{"compound": "Si2CGe", "space_group": "Cm", "method": "DFT (PBE)", "electronic density of states near the Fermi level (within about 0.4 eV) [states/eV per atom]": 0.099}
{"compound": "TiPdSi2(010) surface", "space_group": "P2_1/m", "system": "7.1 Å thick", "method": "DFT (PBE)", "vacuum work function [eV]": 4.52}
{"compound": "MgBe3O4", "space_group": "P3m1", "method": "DFT (PBE)", "remark": "without LO-TO splitting", "maximum zone-center phonon frequency (no LO-TO splitting) [1/cm]": 995}
{"compound": "TaTiSi2", "space_group": "Cmmm", "method": "DFT-LDA", "unit-cell edge length a [angstrom]": 3.513, "unit-cell edge length b [angstrom]": 4.453, "lattice parameter c [angstrom]": 7.452, "volumetric mass density [g cm⁻³]": 8.118, "average distance from each atom to its closest neighbor [angstrom]": 2.542, "minimum distance between any two atoms [angstrom]": 2.523}